DFT results

When BiSnCo3 (space group Pnma) is calculated with r2SCAN+rVV10, the incompressibility is 125 GPa.
We ran r2SCAN on TiSr2GeO6 (space group Fm-3m) and found that its incompressibility is 194 GPa.
We ran r2SCAN+rVV10 on ZnNa2SiSe3S (space group Pc) and found that its incompressibility is 25 GPa.
We ran PBEsol on Ti4Ta5W4Al3 (space group Fm-3m) and found that its incompressibility is 187 GPa.
When ZnLa3O6 (space group Cmc2_1) is calculated with r2SCAN, the incompressibility is 110 GPa.
When magnesium telluride (MgTe) (space group Pm-3n) is calculated with r2SCAN, the incompressibility is 29 GPa.
We ran r2SCAN+rVV10 on K3GaSb2 (space group Ibam) and found that its incompressibility is 17 GPa.
We ran r2SCAN on ThAs2 (space group Pnma) and found that its incompressibility is 95 GPa.